CsAlCl4 (cesium aluminum chloride) [Pnma], p-type conduction
functional: HSE06 + SOC
remark: The holes are so heavy that they may hop rather than move in bands, which the calculation assumes
Seebeck coefficient S at T = 900 K and doping concentration 1e+18 cm⁻³: 818 μV/K
Seebeck coefficient S at T = 900 K and doping concentration 1e+19 cm⁻³: 620 μV/K
Seebeck coefficient S at T = 900 K and doping concentration 1e+20 cm⁻³: 422 μV/K
Seebeck coefficient S at T = 900 K and doping concentration 1e+21 cm⁻³: 226 μV/K

SrBi2O4 (strontium bismuth oxide) [C2/m], n-type carriers
functional: r²SCAN + SOC
Seebeck coefficient S at T = 900 K and doping concentration 1e+18 cm⁻³: -653 μV/K
Seebeck coefficient S at T = 900 K and doping concentration 1e+19 cm⁻³: -455 μV/K
Seebeck coefficient S at T = 900 K and doping concentration 1e+20 cm⁻³: -259 μV/K
Seebeck coefficient S at T = 900 K and doping concentration 1e+21 cm⁻³: -94 μV/K

Ge2OF4 [Cc], holes
functional: HSE06 + SOC
remark: The holes are so heavy that they may hop rather than move in bands, which the calculation assumes
Seebeck coefficient S at T = 900 K and doping concentration 1e+18 cm⁻³: 808 μV/K
Seebeck coefficient S at T = 900 K and doping concentration 1e+19 cm⁻³: 609 μV/K
Seebeck coefficient S at T = 900 K and doping concentration 1e+20 cm⁻³: 411 μV/K
Seebeck coefficient S at T = 900 K and doping concentration 1e+21 cm⁻³: 216 μV/K

MgAl10O16 (magnesium aluminum oxide) [R3m], n-type carriers
functional: HSE06 + SOC
Seebeck coefficient S at T = 900 K and doping concentration 1e+18 cm⁻³: -518 μV/K
Seebeck coefficient S at T = 900 K and doping concentration 1e+19 cm⁻³: -322 μV/K
Seebeck coefficient S at T = 900 K and doping concentration 1e+20 cm⁻³: -143 μV/K

TiO2 [Pnma], electrons
functional: r²SCAN + SOC
Seebeck coefficient S at T = 900 K and doping concentration 1e+18 cm⁻³: -800 μV/K
Seebeck coefficient S at T = 900 K and doping concentration 1e+19 cm⁻³: -601 μV/K
Seebeck coefficient S at T = 900 K and doping concentration 1e+20 cm⁻³: -403 μV/K
Seebeck coefficient S at T = 900 K and doping concentration 1e+21 cm⁻³: -209 μV/K

Hg4BeSe5 [I-4], electrons
functional: r²SCAN + SOC
remark: The undoped crystal's own electrons and holes change the coefficient by 10 μV/K or more up to 10¹⁸ per cm³ at 600 K and up to 10¹⁹ at 900 K, and the second set's often at heavier doping and lower temperature too. Those values hang on the gap, and on giving electrons and holes the same relaxation time. r2SCAN usually makes a gap too narrow. HSE06 gives these bands a gap of 0.50 eV
Seebeck coefficient S at T = 900 K and doping concentration 1e+18 cm⁻³: -87 μV/K
Seebeck coefficient S at T = 900 K and doping concentration 1e+19 cm⁻³: -102 μV/K

Te [R-3], n-type carriers
functional: HSE06 + SOC
Seebeck coefficient S at T = 900 K and doping concentration 1e+18 cm⁻³: -86 μV/K
Seebeck coefficient S at T = 900 K and doping concentration 1e+19 cm⁻³: -455 μV/K
Seebeck coefficient S at T = 900 K and doping concentration 1e+20 cm⁻³: -325 μV/K
Seebeck coefficient S at T = 900 K and doping concentration 1e+21 cm⁻³: -151 μV/K

Cu2HfTe3 (copper hafnium telluride) [C2/m], n-type carriers
functional: HSE06 + SOC
Seebeck coefficient S at T = 900 K and doping concentration 1e+18 cm⁻³: -4 μV/K
Seebeck coefficient S at T = 900 K and doping concentration 1e+19 cm⁻³: -221 μV/K
Seebeck coefficient S at T = 900 K and doping concentration 1e+20 cm⁻³: -232 μV/K
Seebeck coefficient S at T = 900 K and doping concentration 1e+21 cm⁻³: -71 μV/K

monoclinic LiYO2, n-type carriers
functional: HSE06 + SOC
Seebeck coefficient S at T = 900 K and doping concentration 1e+18 cm⁻³: -546 μV/K
Seebeck coefficient S at T = 900 K and doping concentration 1e+19 cm⁻³: -349 μV/K
Seebeck coefficient S at T = 900 K and doping concentration 1e+20 cm⁻³: -166 μV/K

CdZnSeS [R3m], p-type conduction
functional: r²SCAN + SOC
remark: The undoped crystal's own electrons and holes change the coefficient by 10 μV/K or more up to 10¹⁸ per cm³ at 900 K, and the second set's often at heavier doping and lower temperature too. Those values hang on the gap, and on giving electrons and holes the same relaxation time. r2SCAN usually makes a gap too narrow. HSE06 gives these bands a gap of 1.49 eV
Seebeck coefficient S at T = 900 K and doping concentration 1e+18 cm⁻³: 629 μV/K
Seebeck coefficient S at T = 900 K and doping concentration 1e+19 cm⁻³: 457 μV/K
Seebeck coefficient S at T = 900 K and doping concentration 1e+20 cm⁻³: 270 μV/K
Seebeck coefficient S at T = 900 K and doping concentration 1e+21 cm⁻³: 122 μV/K

HgTe [P3221], holes
functional: r²SCAN + SOC
remark: The undoped crystal's own electrons and holes change the coefficient by 10 μV/K or more up to 10¹⁸ per cm³ at 600 K and up to 10¹⁹ at 900 K, and the second set's often at heavier doping and lower temperature too. Those values, of which some even have their sign reversed, hang on the gap, and on giving electrons and holes the same relaxation time. r2SCAN usually makes a gap too narrow. HSE06 gives these bands a gap of 0.89 eV
Seebeck coefficient S at T = 900 K and doping concentration 1e+18 cm⁻³: -197 μV/K
Seebeck coefficient S at T = 900 K and doping concentration 1e+19 cm⁻³: 348 μV/K
Seebeck coefficient S at T = 900 K and doping concentration 1e+20 cm⁻³: 290 μV/K
Seebeck coefficient S at T = 900 K and doping concentration 1e+21 cm⁻³: 122 μV/K

Cs2AgSbCl6 double perovskite [Fm-3m], n-type carriers
functional: r²SCAN + SOC
Seebeck coefficient S at T = 900 K and doping concentration 1e+18 cm⁻³: -630 μV/K
Seebeck coefficient S at T = 900 K and doping concentration 1e+19 cm⁻³: -432 μV/K
Seebeck coefficient S at T = 900 K and doping concentration 1e+20 cm⁻³: -239 μV/K
Seebeck coefficient S at T = 900 K and doping concentration 1e+21 cm⁻³: -74 μV/K

KMgBO3 [P213], holes
functional: HSE06 + SOC
remark: The holes are so heavy that they may hop rather than move in bands, which the calculation assumes
Seebeck coefficient S at T = 900 K and doping concentration 1e+18 cm⁻³: 836 μV/K
Seebeck coefficient S at T = 900 K and doping concentration 1e+19 cm⁻³: 638 μV/K
Seebeck coefficient S at T = 900 K and doping concentration 1e+20 cm⁻³: 439 μV/K
Seebeck coefficient S at T = 900 K and doping concentration 1e+21 cm⁻³: 238 μV/K

AgNbS3 (silver niobium sulfide) [Cmcm], n-type carriers
functional: r²SCAN + SOC
remark: The undoped crystal's own electrons and holes change the coefficient by 10 μV/K or more up to 10²⁰ per cm³ at 300 K, up to 10²⁰ at 600 K and up to 10²⁰ at 900 K, and the second set's often at heavier doping and lower temperature too. Those values, of which some even have their sign reversed, hang on the overlap, and on giving electrons and holes the same relaxation time. r2SCAN can close a real gap. HSE06 gives these bands a gap of 0.29 eV
Seebeck coefficient S at T = 900 K and doping concentration 1e+18 cm⁻³: 24 μV/K
Seebeck coefficient S at T = 900 K and doping concentration 1e+19 cm⁻³: 18 μV/K
Seebeck coefficient S at T = 900 K and doping concentration 1e+20 cm⁻³: -44 μV/K
Seebeck coefficient S at T = 900 K and doping concentration 1e+21 cm⁻³: -85 μV/K

CuSc5S8 (copper scandium sulfide) [F-43m], n-type carriers
functional: HSE06 + SOC
Seebeck coefficient S at T = 900 K and doping concentration 1e+18 cm⁻³: -691 μV/K
Seebeck coefficient S at T = 900 K and doping concentration 1e+19 cm⁻³: -493 μV/K
Seebeck coefficient S at T = 900 K and doping concentration 1e+20 cm⁻³: -298 μV/K
Seebeck coefficient S at T = 900 K and doping concentration 1e+21 cm⁻³: -123 μV/K

full-Heusler Ba2AuSb, p-type conduction
functional: HSE06 + SOC
Seebeck coefficient S at T = 900 K and doping concentration 1e+18 cm⁻³: 357 μV/K
Seebeck coefficient S at T = 900 K and doping concentration 1e+19 cm⁻³: 483 μV/K
Seebeck coefficient S at T = 900 K and doping concentration 1e+20 cm⁻³: 296 μV/K
Seebeck coefficient S at T = 900 K and doping concentration 1e+21 cm⁻³: 127 μV/K